DFT results

Formula; Space group; Functional; Calculated band-gap energy [eV]; experimental value
PdPt2Ag12Au21; P-3m1; r2SCAN meta-GGA; 0.00; -
La6RuBi3Se2; C2/m; r2SCAN+rVV10; 0.00; -
tetragonal Al2SiS; I-42d, #122; HSE06 hybrid DFT; 1.75; -
chalcopyrite CuAlTe2; -; HSE06 hybrid DFT; 2.27; band gap 2.06 eV